MVS predicts that Al2LuN3 [No. 44] has a calculated min. direct gap of 2.832 eV.

DD-RSH-CAM gives Ge2N2O [No. 36] ((001) in-plane biaxial strain of +0.8%) a calculated min. direct gap of 5.755 eV.

WC predicts that CdBe3Te4 [No. 215] (at the lattice parameters of Be3ZnTe4) has a calculated min. direct gap of 1.756 eV.

DD-PBE0 predicts that ordered Na1.5Li0.5Se [No. 115] has a calculated min. direct gap of 3.848 eV.

DD-r2SCANH gives ScAlN2 [R-3m] (at 4 GPa) a calculated min. direct gap of 3.935 eV.

HISS gives Sn2HfS4Se2 [No. 164] a calculated min. direct gap of 2.305 eV.

HISS+SOC gives PbMgSr2Te4 [No. 10] a calculated min. direct gap of 2.311 eV.

HSE gives AlGa4As3Sb2 [No. 160] ((10-10) in-plane biaxial strain of +1.2%) a calculated min. direct gap of 0.224 eV, an energy relative to the unstrained structure of 3.359 meV atom⁻¹ and a half-trace of the in-plane stress tensor (compression negative) of 1.698 GPa.

r2SCAN+D4 gives Rb2K3AgO2Te [Pmm2] a calculated min. direct gap of 1.756 eV.

r²SCAN gives PdCsBr3 [No. 12] a calculated min. direct gap of 1.484 eV.

As measured, unstrained CaO (NaCl type, Fm-3m) has a smallest direct gap of 6.88 eV (single crystal, 2 K, direct gap at X point). DD-RSH-CAM gives rock-salt CaO [Fm-3m] (+1.5% shear strain between [110] and [001]) a calculated min. direct gap of 7.385 eV.

N12-SX gives CdMgSSe [No. 160] a calculated min. direct gap of 2.466 eV.

LDA predicts that Li2KAs [No. 160] (at the lattice parameters of KLi2P) (remark: doubtful: the gap is so narrow that the bands may be crossed or inverted) has a calculated min. direct gap of 0.147 eV.

evGW0@r2SCAN gives CoCaLiH6 [No. 216] a calculated min. direct gap of 3.987 eV.

LAK gives Bi2RbCsS4 [No. 5] a calculated min. direct gap of 2.201 eV.

SCAN+rVV10 gives AlYSc2N4 [No. 156] a calculated min. direct gap of 2.120 eV.